{"formula": "C4Ge7Si3", "sg": "Cm", "case": "neutral germanium-on-silicon antisite defect (next to 3 Ge and 1 Si), 42-atom cell", "xc": "GGA-PBEsol", "density of states within about 0.4 eV of the Fermi level [states/eV per atom]": 0.189}
{"formula": "Ti3IrRhIn3 intermetallic", "sg": "P3", "case": "substitutional platinum on the rhodium site, 1 in 6", "xc": "HSE", "density of states within about 0.4 eV of the Fermi level [states/eV per atom]": 0.333}
{"formula": "Pt4SSe7", "sg": "P3m1", "case": "Br substituting for Se (site 1 of 7), 1 in 21", "xc": "HSE06+D3(BJ)", "remark": "doubtful: it relaxed to a cell whose proportions differ from the given one's by over 8%", "density of states within about 0.4 eV of the Fermi level [states/eV per atom]": 0.216}
{"formula": "SrMg2PtSi (strontium magnesium platinum silicide)", "sg": "I4mm", "xc": "PET-OMat-S (machine-learned potential)", "bulk modulus [GPa]": 57}
{"formula": "K2AgBr5 (potassium silver bromide)", "sg": "I4mm", "xc": "B3PW91", "calculated band gap [eV]": 1.08}
{"formula": "Ba2Hf3O12Pb2Zr", "sg": "P-4m2", "xc": "GGA-PBEsol", "mean electronic relative permittivity": 5.817, "long-wavelength refractive index (mean over directions)": 2.412, "birefringence (extraordinary less ordinary index)": 0.000}
{"formula": "BaPt3As (barium platinum arsenide)", "sg": "Cmcm", "xc": "r²SCAN", "volume [Å³ per atom]": 20.4}
{"formula": "Al2GaRhSc3Sn2 (0 1 0)", "sg": "Amm2", "case": "6.0 Å film", "xc": "HSE", "calculated band gap [eV]": 0.00}